Ruddlesden-Popper Sr2TiO4 [I4/mmm], (001) surface, 12.5 Å film by rigid-ion Morse (force field) => surface energy γ 0.68 J m-2
Ti2TaCo3 [P4/mmm], Mg substituting for Ti, 1 in 8 by HSE06 hybrid DFT (remark: doubtful: it includes the strain energy of another functional's geometry) => ΔE_sub -7.15 eV
PbSn2Te3 [Immm] by HSE06 hybrid DFT => cell parameter a 4.533 Å, cell parameter along the b axis 6.411 Å, c 13.61 Å, calculated density 6.947 g/cm3, ⟨d_NN⟩ 3.181 Å, shortest nearest-neighbor distance 3.170 Å
InAsO4 (indium(III) arsenate) [I4_1/amd] by MACE-MPA-0+D3(BJ) (machine-learned potential) => formation enthalpy -1.56 eV atom⁻¹; vs measured: InAsO4 (phase not stated): formation enthalpy = -233.8 kcal/mol (298 K)
Pd [Fm-3m], Li substituting for Pd, 1 in 27 by HSE06 hybrid DFT => DOS within ~0.4 eV of E_F 1.214 states/eV per atom
Pd2AsTe, (11-20) slab, roughly 8 Å in thickness, outermost Te sites occupied by Se by DFT-LDA (remark: doubtful) => DOS within ~0.2 eV of E_F 0.457 states/eV per atom
GaAl4As4Sb [I-4m2], (1 0 0) slab, 4.1 Å thick layer by r²SCAN+rVV10 => electron affinity χ 3.63 eV
Hf3Co7Ni2 [C2/m] by r2SCAN meta-GGA => DOS within ~0.4 eV of E_F 0.806 states/eV per atom, spin polarization P close to the Fermi level -41.10 %, largest atomic spin magnetic moment 1.537 μ_B
LiO2 (lithium superoxide) [Pbca] by HSE06 hybrid DFT => formation enthalpy -0.82 eV atom⁻¹
Ag2CuVTe4 [P-42m] by r2SCAN meta-GGA => cell parameter a 6.356 Å, c 5.979 Å, calculated density 5.779 g/cm3, ⟨d_NN⟩ 2.593 Å, average bond length from Cu to its 4 closest atoms 2.537 Å
BaIr2In9 [P6/mmm] by HSE06 hybrid DFT => DOS within ~0.4 eV of E_F 0.175 states/eV per atom
V3Te [Pm-3n] by PBEsol+DMFT => long-time d-shell moment in the paramagnet (maximum over sites) 0.152 μ_B, maximum instantaneous local moment of a d shell 1.920 μ_B
RbAmCO5 [P6_3/mmc] by PBEsol+SOC (remark: doubtful) => DOS within ~0.4 eV of E_F 0.472 states/eV per atom
Ni2PTe2 [P63/mmc], sheet, 1 layer by PBEsol+DMFT => long-time d-shell moment in the paramagnet (maximum over sites) 0.054 μ_B, maximum instantaneous local moment of a d shell 1.014 μ_B, ratio of the quasiparticle effective mass to the band mass 1.128
Ta5Si3 (pentatantalum trisilicide) [Fmmm], indium-for-tantalum substitution (11-fold site), substitution level 1/20 by r2SCAN meta-GGA => DOS within ~0.4 eV of E_F 0.331 states/eV per atom
VPd2Ag [Cmmm] by PBEsol+DMFT => long-time d-shell moment in the paramagnet (maximum over sites) 0.877 μ_B, maximum instantaneous local moment of a d shell 2.154 μ_B, ratio of the quasiparticle effective mass to the band mass 1.621